DFT results

Formula	Symmetry	Case	Method	Remark	Relaxation volume of the defect with charge -1, electron chemical potential at the VBM [Å³]	Relaxation volume in charge state -1 with the Fermi level at the conduction band minimum [Å³]	dΔE_f/dε for (001) in-plane biaxial strain (positive in tension), q = -1, ε<sub>F</sub> = 0 at the VBM [meV/%]	∂E<sub>form</sub>/∂ε for [100] uniaxial loading with free lateral relaxation, tensile strain positive, charge -1, Fermi energy at the VBM [meV/%]
4H-SiC	P63mc	vanadium (V, which isn't a vacancy) on Si's site next to interstitial C, in its lowest form at each charge	DD-r2SCAN	not checked against measurements	13.9	13.4	-168	-67